First-principles data

PBE+D3(BJ) predicts that a 2D sheet of trigonal TiS2 (P-3m1) (5 layers) has an average nearest-neighbour interatomic distance of 2.412 angstrom, a thickness between the outermost atoms of 25.15 angstrom and a mean interlayer distance of 5.568 angstrom.
DFT (PBEsol) gives the hexagonal KMo2AgC2(11-20) surface (P-6m2) (7.8 Å film) an average nearest-neighbour interatomic distance of 2.223 angstrom, a slab thickness d between the centres of the outermost atoms of 7.869 angstrom and a shortest interatomic distance d_min of 1.863 angstrom.
DFT (PBEsol) predicts that the monoclinic ordered Zr0.5Ti0.5O2(100) surface (C2/m) (5.1 Å film) has an average nearest-neighbour interatomic distance of 1.957 angstrom, a slab thickness d between the centres of the outermost atoms of 3.946 angstrom and a shortest interatomic distance d_min of 1.876 angstrom.
PBE+D3(BJ) gives a 2D sheet of rhombohedral BiSbSeTe2 (R3m) (1 layer) an average nearest-neighbour interatomic distance of 3.010 angstrom, a thickness between the outermost atoms of 7.180 angstrom and an a of 4.217 angstrom.